a-Ta45C30N25, simulated melt quench, clamped nuclei by PBEsol + Kubo-Greenwood (remark: the same calculation in r2SCAN missed its lab check on glasses; the true value may be far higher, owing to localization; some light atoms bonded to each other; a learned potential made the glass) → residual resistivity ρ_0 287 uOhm cm
PF3 on Rh(100) by rev-vdW-DF2 (remark: this method missed its lab check) → adsorbate binding energy (negative = attractive) -1.85 eV, ΔE_form with HF, PH3 and H2 gases as the energy reference -3.25 eV
CaF2 in Fm-3m, Na on Ca's site next to interstitial H, charge 0, C2v symmetry, local vibrational mode: the 2nd highest of 4, a bend or wag of H across its bonds to F and F by r2SCAN → change in harmonic wavenumber upon deuteration at the defect's H site -436.0 1/cm, harmonic frequency ratio r = ω(H)/ω(D) for deuterium substitution of the defect's hydrogen 1.401
amorphous In-Ga oxide (In:Ga = 1:1), O atom (bonded to 2 In and 2 Ga; 3.55 Å from the defect) at an O vacancy holding two H (charge 0; as two H on metals; the missing O was bonded to 2 In and 2 Ga; nearest metals Ga at 2.2 Å, Ga at 2.2 Å, In at 2.3 Å, In at 2.8 Å and In at 3.4 Å) by r2SCAN (remark: such values missed their lab check; a learned potential made the glass) → ¹⁷O quadrupolar coupling constant C_Q -3.22 MHz, EFG asymmetry parameter η 0.40
SiH2F2 adsorbed on the Si/Ti-terminated Ti5Si3(0001) surface by r2SCAN+rVV10//rev-vdW-DF2 (remark: the same calculation in rev-vdW-DF2 missed its lab check; run without spin, with rev-vdW-DF2's change with spin added; the program warned about an electronic state) → adsorbate binding energy (negative = attractive) -2.56 eV, ΔE_form with HF, SiH4 and H2 gases as the energy reference -5.17 eV
reaction Ir(acac)(CO)2* → Ir(CH3C(O)CC(CH3)O)(CO)2* + H* on Ir(211) precovered with 1.6 acac per nm², 1.82 nm² cell, acac: acetylacetonate by harmonic transition-state theory on optB88-vdW//rev-vdW-DF2 (remark: the same calculation in rev-vdW-DF2 missed its lab check on clean surfaces' barriers; the layer has a lower arrangement that the search missed; the layer rearranges into a higher form than its reference, and a lower one may exist; the search may have missed a lower arrangement of the layer; may be too fast, as any rise to the separated fragments isn't counted) → log10 of the reactive sticking coefficient at 300 °C, neglecting site blocking by the layer 0.0
clean α-Al2O3(0001), surface Al atom (bonded to 3 O, and to C of the adsorbate; 0.3 Å above the adsorbate-free surface's top heavy atom) beside intact adsorbed BMe3, surface coverage 0.73 nm⁻² by r2SCAN on r2SCAN+rVV10 geometries → ground-state Bader charge of Al 2.47 e, net Bader charge of the core-ionized aluminum atom, core-hole charge included 2.91 e
Pt in Fm-3m, suspended (111)-oriented film, 0.68 nm in thickness,, 3-atomic-layer slab, ordered H adsorption on the top side at a coverage of 7.5 × 10¹⁴ atoms/cm² by RPBE on rescaled PBEsol geometries → density of states at the Fermi energy per conductor atom 1.87 states/(eV atom)
polar Pca2_1 ZrO2(001) slab between the Ti faces of two TiN(111) electrodes shorted together, 8 cation planes thick, rock-salt TiN strained to fit the film, abrupt single-domain model, polarization counted from cubic fluorite, with 1/2 O removed and 1/2 N added for each outermost cation at its top interface, polarized toward the top interface by TASK on r2SCAN+rVV10 geometries (remark: not checked against measurements; a band edge is near the Fermi level in r2SCAN+rVV10, so carriers may spill into the film; electrons in the film probably pin an interface's barrier; a band edge is near the Fermi level in r2SCAN+rVV10, so carriers may spill into the film in the reference capacitor; electrons in the film probably pin an interface's barrier in the reference capacitor) → change in electron barrier height at the top interface relative to the stoichiometric interface -0.12 eV
gaseous Ir(O2CH)2, name: bis(formato)iridium by binary-encounter-Bethe (BEB) theory on G0W0 levels//ωB97X-D3(BJ) (remark: not checked against measurements) → total electron-impact ionization cross section at 10 eV 0.288 Å², total electron-impact ionization cross section at 12 eV 1.05 Å², total electron-impact ionization cross section at 15 eV 2.74 Å², total electron-impact ionization cross section at 20 eV 5.89 Å², total electron-impact ionization cross section at 30 eV 10.8 Å², total electron-impact ionization cross section at 50 eV 15.3 Å²
amorphous Ga-Zn-O with Ga:Zn = 5:1, O atom (neighbours Ga at 1.81 Å (which has 4 O), Ga at 1.93 Å (5 O), Ga at 1.95 Å (5 O)), undefected host, quenched structure no. 2, broadening width 1 eV, energies corrected to reproduce the experimental peak in ZnO by r2SCAN with a full core hole (remark: such values missed their lab check; a learned potential made the glass) → O K-edge XANES onset energy at σ = 0.25 Mb 532.80 eV, normalized first moment of the O K-edge XAS spectrum over 528–548 eV 539.00 eV, O K-edge XAS peak position (1st of 4 peaks) 534.5 eV, E_peak (O K-edge XAS, 2nd of 4 peaks) 537.9 eV, energy position of peak 3 of 4 in the O K-edge absorption spectrum 540.8 eV, 4th peak energy in O K-XANES (of 4 peaks) 546.7 eV
amorphous In-Zn-O with In:Zn = 1:2, O atom (neighbours Zn at 1.95 Å (which has 4 O), Zn at 1.96 Å (4 O), In at 2.09 Å (5 O), Zn at 2.14 Å (4 O)), undefected host, quenched structure no. 7, broadening width 1 eV, energies corrected to reproduce the experimental peak in ZnO by r2SCAN with a full core hole (remark: such values missed their lab check; a learned potential made the glass) → O K-edge XANES onset energy at σ = 0.25 Mb 531.92 eV, normalized first moment of the O K-edge XAS spectrum over 528–548 eV 538.46 eV, O K-edge XAS peak position (1st of 3 peaks) 534.0 eV, E_peak (O K-edge XAS, 2nd of 3 peaks) 535.3 eV, energy position of peak 3 of 3 in the O K-edge absorption spectrum 538.6 eV
bilayer of H-WSeTe (Te-W-Se from the bottom) on H-WSeTe (Se-W-Te from the bottom) in AbA BcB stacking, site letters run upward through the stack, cations lowercase and anions uppercase by HSE06-D3(BJ) on r2SCAN+rVV10 geometries (remark: not checked against measurements) → electrostatic potential step Δφ across the slab (vacuum above minus below) -28.0 mV
monoclinic HfO2, C incorporated on the O sublattice adjacent to S incorporated on the O sublattice (CO–SO), charge +1, spin 1/2, on the O site with 3 Hf at a mean 2.08 Å and the O site with 3 Hf at a mean 2.08 Å, about C1 symmetry, nucleus: C with 1 S at 1.72 Å and 3 Hf at 2.20 to 2.37 Å, part of the defect and with the most spin by DD-PBE0 on HSE06 geometries → isotropic ¹³C hyperfine coupling constant 52.9 MHz, anisotropic ¹³C HFC A_aniso (A∥ = A_iso + 2A_aniso) 57.1 MHz, site spin magnetisation (Voronoi-cell integration) 0.624 electrons
argutite (GeO2), Mg in an interstitial position (Mg_i), defect charge of +2 by PBEsol → on-site IFC of Mg (softest axis) 7.5 eV/Å², on-site force constant of Mg along the intermediate principal axis 17.4 eV/Å², maximum principal value of the onsite force-constant tensor Φ_ii of the magnesium atom 36.9 eV/Å²
surface reaction CH3CH2OH_ads → CH3CH2O_ads + H_ads on Ru(0001) with 11.8 × 10¹⁴ cm⁻² of preadsorbed F, supercell area of 1.02 nm² by RPBE//rev-vdW-DF2 → E_a from the adsorbed reactant 2.13 eV, activation energy of the reverse reaction from the separately adsorbed products 0.77 eV, E_a,app (from the gas-phase reactant) 1.56 eV, transition-state energy relative to that on the clean surface, both referenced to the gas phase 0.73 eV
B4C in Cm, Bi on C's site, on the 2a site with 6 B neighbours at a mean 1.74 Å, with the pure elements as reservoirs by HSE06 (remark: not checked against measurements) → defect formation energy at mid-gap 8.36 eV, lowest-formation-energy charge state at midgap 1 e, defect formation energy of the +1 charge state for E_F at the valence band edge 6.46 eV, defect formation energy of the -1 charge state for E_F at the valence band edge 12.17 eV
bilayer of MoSiGeN4 (N-Si-N-Mo-N-Ge-N from the bottom) on WSi2N4 in AbBcBbA BcCaCcB stacking, stacking order: bottom → top, anions: uppercase, in-plane lattices: strained to match by rev-vdW-DF2 with spin-orbit coupling (remark: not checked against measurements) → calculated band gap E_g 1.2 eV
the aqueous oxidation of the Ge-Si bond of GeH(SiH3)2-SiH3 (a cluster model of SiGe) by ClO⁻, 3 further explicit waters, etchant at 1 mol/L, multistep oxidation by ωB97M-V/SMD//B3LYP-D4 (remark: this method missed its lab check) → electronic energy of the reactant complex relative to the isolated reactants -31.5 kJ mol⁻¹, relative electronic energy of TS1 (Si–O bond forming, separated reactants = 0) -26.4 kJ mol⁻¹, intermediate (bond intact) ΔE_el vs. infinitely separated reactants -30.5 kJ mol⁻¹, electronic energy of the second transition state relative to the separated reactants (Ge-O forms, Ge-Si breaks and O-Cl breaks) -17.2 kJ/mol, electronic energy of the post-reaction complex with respect to the separated reactants -449.2 kJ mol⁻¹
wurtzite AlN in P63mc, Pt on Al's site, charge -2, spin 1/2, about C1 symmetry, nucleus: Al with 4 N at 1.82 to 1.90 Å, 3.02 Å from the atom with the most spin by HSE06 (remark: the isotropic part lacks core polarization) → isotropic component of the aluminum-27 hyperfine interaction 12.5 MHz, ²⁷Al anisotropic hyperfine constant b (A∥ = a + 2b) 1.48 MHz
cubic Y2O3 in Ia-3, Sn on Y's site, on the Y site with 6 O neighbours at a mean 2.28 Å, net spin 1 μB at charge 0 and 0 μB at charge -1 by r2SCAN (remark: one charge is never the lowest (negative U); such energies were too low in their lab check) → vertical luminescence energy for conduction-band electron capture, initial defect charge 0 0.52 eV, E_opt (vertical), electron photoionization to the conduction band from charge -1 3.12 eV
TiN(111) covered by 2/3 ML O + 1/3 ML OH, both on the N sites that continue the bulk lattice, Cl atom (bonded to Ta; one of 4 alike) of intact adsorbed TaCl5, surface coverage 1.08 nm⁻² by RPBE ΔSCF on r2SCAN+rVV10 geometries (remark: not checked against measurements; an idealized termination; a bond of the surface opens) → ΔE_B(Cl 2p3/2) + Φ(adsorbate-free surface), relative to the average over 5 Cl bonded to Ta in gaseous TaCl5 -3.63 eV
ordered Hf0.5Zr0.5O2 in Pc, La incorporated on the Zr sublattice adjacent to H in an interstitial position (La_Zr–H_i), polar orthorhombic phase, Hf and Zr in alternate (001) planes, charge -2, atom: Hf with 7 O at 2.01 to 2.26 Å and 1 H at 2.04 Å, 2.0 Å from the defect by r2SCAN ΔSCF (remark: such values missed their lab check, which had only other elements; the frozen core may make Hf's shifts 10 to 20% too large) → Hf 4f XPS chemical shift relative to the defect-free host -0.54 eV, initial-state component of the hafnium 4f XPS chemical shift, referenced to the defect-free host -0.42 eV, screening contribution to the Hf 4f binding-energy shift with respect to the pristine crystal -0.12 eV
reaction Ni(iPr-amd)2* → Ni(iPr-amd)* + iPr-amd* on Al/Ni-terminated NiAl(110) precovered with 4.9 C2H5 per nm², 1.64 nm² cell, iPr-amd: N,N'-diisopropylacetamidinate by harmonic transition-state theory on RPBE//rev-vdW-DF2 (remark: the barrier may be too high, as the path starts above the reactants' lowest state; may be too fast, as any rise to the separated fragments isn't counted) → log10 of the reactive sticking coefficient at 300 °C, neglecting site blocking by the layer -47.6